Calculated properties

LDA gives a sheet of W2Mo2S5Se3 [Cm] (1 layer) (remark: doubtful) an IP of 5.69 eV.

LDA predicts that a two-dimensional crystal of SnPtS4 [C2/m] (3 layers) has an IP of 6.14 eV.

LDA gives a neutral Ti vacancy (next to 6 S) in TiSSe [P-3m1] (24-atom cell, from the pure elements) (remark: doubtful: it includes the strain energy of another functional's geometry) a formation enthalpy of 7.42 eV.

WC gives a slab cut parallel to the (10-10) plane of Pd (about 9 Å thick) a calculated bandgap of 0.00 eV.

PET-OMat-S (machine-learned potential) predicts that Ga4Sb3As [P-43m] has a ΔEf of -0.17 eV per atom.

PBEsol gives Te_P in Al2NP [R3m] (1 in 7) a calculated occupied-unoccupied gap of 0.000 eV.

PBE gives neutral C_i in AgO [P4_2/mmc] (32-atom cell, O-rich) (remark: doubtful) a formation enthalpy of 0.13 eV.

PBE predicts that neutral Vac_N (site 1 of 6) in GaAl2N3 [P3m1] (48-atom cell, from the pure elements) has a formation enthalpy of 3.62 eV.